DFT results

## CdZn<sub>4</sub>Se<sub>4</sub>Te [C2, #5]
SevenNet-l3i5 (machine-learned potential) results
atomic volume: 25.9 Å³/atom

## Ba<sub>2</sub>MgPd<sub>4</sub>In<sub>3</sub> [P-4m2, #115], neutral antisite Mg on the Pd sublattice (site 1 of 3), 30-atom cell, μ<sub>i</sub> = μ<sub>i</sub>(pure element)
PET-OMAD-S (machine-learned potential) results
formation energy E<sub>f</sub>: 0.95 eV

## Zr<sub>3</sub>GeO<sub>8</sub> [I-42m, #121], Cu-on-Ge substitution, 1 in every 4 substituted
HSE06 results
unit cell dimension a: 5.004 Å
unit-cell edge length c: 10.46 Å
average distance from the dopant site to its 4 nearest neighbors: 1.838 Å
change in cell volume per atom: 0.233 %

## ScZnCrO4 [Imma], neutral Sc vacancy, 28-atom cell
r2SCAN results
computed largest spacing between adjacent energy levels near the Fermi level: 1.480 eV
computed HOMO-LUMO gap: 0.000 eV

## YZrCu2Ga2 [P-6m2]
optB88-vdW results
remark: doubtful: it includes the strain energy of another functional's geometry
formation energy per atom: -0.47 eV/atom

## VPdAu [I4mm, #107], (110) face, 9.7 Å slab
MACE-MPA-0 (machine-learned potential) results
surface energy per unit area: 1.50 J/m^2

## Hf2AsP [R3m], Zr substituting for Hf (site 2 of 2), 1 in 26
r2SCAN+SOC results
remark: doubtful: it includes the strain energy of another functional's geometry
substitution energy: -0.38 eV

## MoCu<sub>3</sub>Se<sub>4</sub> [P-43m, #215], P-on-Se substitution, 1 in every 16 substituted
LDA results
remark: doubtful: it includes the strain energy of another functional's geometry
substitution energy: -0.22 eV

## MgWSe<sub>4</sub> [P2/c, #13]
r2SCAN results
electronic density of states near the Fermi level (within about 0.4 eV): 0.217 states/eV per atom

## ScInO<sub>3</sub> [R3, #146], Ge-on-In substitution (site 1 of 2), 1 in every 8 substituted
PBEsol results
substitution energy: 1.66 eV

## MgCu4Bi [F-43m], As substituting for Bi, 1 in 4
PBEsol results
substitution energy: -0.12 eV

## Ag<sub>5</sub>Cu<sub>2</sub> [C2/m, #12], (100) face, 14.2 Å slab
N12 results
electronic density of states near the Fermi level (within about 0.2 eV): 0.291 states/eV per atom

## BaIn<sub>2</sub>Te<sub>4</sub> [I422, #97], (100) face, 12.7 Å slab
PBEsol results
surface energy per unit area: 0.22 J/m^2

## lithium orthoniobate [I-43m, #217], Zn-on-Nb substitution, 1 in every 4 substituted
RS-DDH results
computed largest spacing between adjacent energy levels near the Fermi level: 3.111 eV
computed HOMO-LUMO gap: 0.000 eV
total spin magnetic moment of the cell: 3 μB
highest spin moment of any atom: 0.635 μB

## Sr<sub>2</sub>Cu<sub>3</sub>O<sub>5</sub> [Cmmm, #65], (100) face, 7.8 Å slab
PBEsol results
surface energy per unit area: 0.95 J/m^2

## FeGa [R-3m, #166]
MACE-MPA-0 (machine-learned potential) results
formation energy per atom: -0.17 eV/atom

## Au<sub>8</sub>Sn [I4/mmm, #139], Al-on-Sn substitution, 1 in every 8 substituted
PBEsol results
substitution energy: -0.72 eV

## Pd6AuSb2 [C2/m]
rev-vdW-DF2 results
electronic density of states near the Fermi level (within about 0.2 eV): 0.463 states/eV per atom

## AlVO4 [C2/m], (001) surface, 6.0 Å film
HSE06 results
computed minimum vertical band gap: 4.012 eV

## silver aluminum disulfide [Pna2<sub>1</sub>, #33], (010) face, 15.7 Å slab
r2SCAN results
ionisation energy: 6.34 eV

## Sc3CuAl2 [P4/mmm]
PBEsol results
electronic density of states near the Fermi level (within about 0.2 eV): 0.692 states/eV per atom

## BaCaSnAsP [Cmc2<sub>1</sub>, #36]
PBEsol results
formation energy per atom: -0.86 eV/atom

## Cs2LiPO4 [Cmc21], neutral Li vacancy, 32-atom cell, from the pure elements
MS-B86bl results
remark: doubtful: it includes the strain energy of another functional's geometry
formation energy E<sub>f</sub>: 4.45 eV

## B<sub>5</sub>PAs<sub>3</sub>Sb [R3m, #160]
r2SCAN results
formation energy per atom: -0.02 eV/atom

## WMoSSe<sub>3</sub> [P-6m2, #187], neutral antisite Se on the W sublattice (next to 6 S), 36-atom cell, μ<sub>i</sub> = μ<sub>i</sub>(pure element)
SevenNet-0+D3(BJ) (machine-learned potential) results
remark: doubtful
formation energy E<sub>f</sub>: 3.78 eV

## HfSnPtS<sub>6</sub> [P312, #149], two-dimensional (2D) nanosheet, 4 monolayers
LDA results
electron affinity χ: 5.34 eV

## Cd<sub>2</sub>SnSiAs<sub>4</sub> [I-4, #82], Pb-on-Sn substitution, 1 in every 4 substituted
HSE06 results
remark: doubtful: it includes the strain energy of another functional's geometry
substitution energy: 0.65 eV

## VCr [Cmmm, #65], (010) face, 4.1 Å slab
PET-MAD-S 1.6 (machine-learned potential) results
surface energy per unit area: 3.18 J/m^2

## NbRh [P2/m], Co substituting for Rh (site 2 of 2), 1 in 12
HSE06 results
electronic density of states near the Fermi level (within about 0.4 eV): 0.633 states/eV per atom

## 3R-tantalum diselenide
rev-vdW-DF2 results
electronic density of states near the Fermi level (within about 0.4 eV): 0.669 states/eV per atom

## AgInGeS4 [I-4], Cl substituting for S, 1 in 20
LDA results
total spin magnetic moment of the cell: 1 μB
highest spin moment of any atom: 0.390 μB

## Ta2NbP [Cmcm], (010) surface, 9.6 Å film
r2SCAN+SOC results
work function φ: 4.36 eV